## ZrHf3Se3Te5 in No. 156, 4 GPa
vdW-DF-cx results
mean density of states in a window of roughly ±0.4 eV centred on EF: 0.264 states/eV per atom

## YbPdAs in P-62m
DFT (PBEsol) results
remark: doubtful: the pseudopotential, basis or grid may have caused an error
atomic volume: 18.3 Å^3/atom

## Pt3Ge in No. 140, 3 GPa
OFR2 results
remark: doubtful: the average over energy may be far from the value at the Fermi level itself, and can even change the other way
mean density of states in a window of roughly ±0.2 eV centred on EF: 0.252 states/eV per atom

## CoNi5Cu4 in P4/mmm
vdW-DF-C09 results
max. atomic spin moment ms: 1.617 μ_B